Calculated properties

r2SCAN run on Si substituting for Sc at the coincidence interface of Al3Sc(111) with Si-terminated 3C-SiC(111), 1.16 nm² of interface per solute atom, surface cell ratio 4:13, relative rotation 13.9°, residual SiC strain 4.1% / 4.1% (remark: this method missed its lab check; an idealized interface, with no sites tried inside the SiC; the conductor would break within itself first; includes a transfer of charge that parted faces wouldn't have) finished: ΔW_sep per solute atom (Rice-Wang), solute on the SiC fracture surface, negative for embrittlement = 0.23 eV, ΔW_sep/A, solute on the SiC fracture surface = 0.03 J/m²
RPBE//rev-vdW-DF2 run on reaction Sc(Me-amd)Cp2* → Sc(cyclo[CCHCHCHCH])(Me-amd)(Cp)* + H* on Al/Sc-terminated Al3Sc(111) precovered with 2.5 CH3CH(CH2)CH3 per nm², 2.03 nm² cell, Me-amd: N,N'-dimethylacetamidinate (remark: any barrier to entering the layer is left out) finished: ETS − E(gas-phase reactant) = 2.72 eV
r2SCAN+rVV10 run on (101) surface of α-cristobalite SiO2 with 4.9 Q³ silanols/nm², band of the O-H stretch of weakly hydrogen-bonded OH bonded to Si (the lower in wavenumber of 2 such; one mode per cell) at the reacting site after the step O-MoOCl3* + H → O-MoOCl2* + HCl (earlier: MoOCl4 binds at O-H and loses Cl as HCl), 1.6 nm² supercell (remark: not checked against measurements; the product may have lower forms) finished: integrated IR absorption intensity per cell, polarised along the surface normal = 94 km/mol
HSE06 ΔSCF on r2SCAN geometries run on amorphous oxide of In and Zn in the atomic ratio 1:2, hydroxyl's O at interstitial H (charge +1) (remark: a learned potential made the glass; without the cell's charged background, about 0.2 eV higher per unit of positive charge; some sites aren't minima in HSE06; some sites include a lasting rearrangement of the glass) finished: average O 1s binding energy shift of 27 sites with respect to the O average in the defect-free film = 1.59 eV, Eb(O 1s, lowest of 27 sites) − Eb(O 1s, defect-free film mean) = 0.76 eV, highest of 27 site-resolved oxygen 1s binding-energy shifts, with the oxygen mean in the defect-free film taken as zero = 2.42 eV, average O 1s binding energy shift of the 3 O atoms coordinated by 2 In, with respect to the O average in the defect-free film = 1.04 eV, average O 1s binding energy of the 6 sites bonded to 2 In and 1 Zn minus the average for O in the defect-free film = 1.61 eV, average O 1s binding energy of the 9 sites bonded to 1 In and 2 Zn minus the average for O in the defect-free film = 1.75 eV
a mean-field microkinetic model on rev-vdW-DF2 (worse than guessing on published processes) run on thermal ALD of HfSi on Si-terminated HfSi(210) (axes b < c < a) from Hf(N(CH3)2)3Cp, then Si3H8, doses: 10 Pa for 2 s then 100 Pa for 10 s, with 5 s purges (remark: this model missed its lab check; the model has no sink for the precursor's carbon, so any that stays limits growth; no growth of HfSi, with solid SiC favoured; that may be false, as this functional puts deposition too far uphill) finished: net growth per cycle (GPC) of Hf at 200 °C = 0.00 atoms/nm², net growth per cycle (GPC) of Si at 200 °C = 0.00 atoms/nm², net growth per cycle (GPC) of Hf at 300 °C = 0.00 atoms/nm², net growth per cycle (GPC) of Si at 300 °C = 0.00 atoms/nm², net growth per cycle (GPC) of Hf at 400 °C = 0.00 atoms/nm², net growth per cycle (GPC) of Si at 400 °C = 0.00 atoms/nm²
PBE0-D3(BJ) on r2SCAN+rVV10 geometries run on borophosphosilicate glass (Si28B6P4O75, B:P:Si = 3:2:14), reaction B-O + H2S → B-SH + H-O of one molecule with one B-O bond, mean of representative bonds, n = 3 (remark: barely checked against measurements; the glass is a bond-switching model; probably about 0.2 eV too low, to judge by coupled cluster on molecules; at some sites the attacked bond doesn't fully break) finished: reaction barrier measured from the free molecule and the empty glass = 1.86 eV, reaction barrier measured from the molecule's most stable state beside the bond = 1.94 eV
r2SCAN run on amorphous oxide of Ga and Zn in the atomic ratio 1:5, Ga atom (bonded to 4 O; 2.87 Å from the defect) at an O vacancy (charge +2; the missing O was bonded to 2 Ga and 1 Zn; nearest metals Zn at 2.3 Å, Ga at 2.9 Å, Ga at 2.9 Å, Zn at 3.0 Å and Zn at 3.2 Å) (remark: such values missed their lab check; a learned potential made the glass; includes a lasting rearrangement of the glass) finished: ⁷¹Ga quadrupolar coupling constant C_Q = 15.5 MHz, electric-field-gradient (EFG) asymmetry η = 0.13
HSE06 ΔSCF on r2SCAN+rVV10 geometries run on bare (10-10) β-Si3N4, surface Si atom (bonded to 3 N; 0.2 Å below the adsorbate-free surface's top heavy atom) beside reacted BCl3 (split into BCl2 (on N) and Cl (on Si)), surface concentration Γ = 0.76 nm⁻² (remark: its lab check passed, but had no case like this; other products may be lower) finished: binding energy Eb of the silicon 2p3/2 level with respect to the vacuum level of the surface without adsorbates (calibrated to one measured line) = 108.56 eV, XPS chemical shift of Si 2p3/2 from the substrate component = 1.12 eV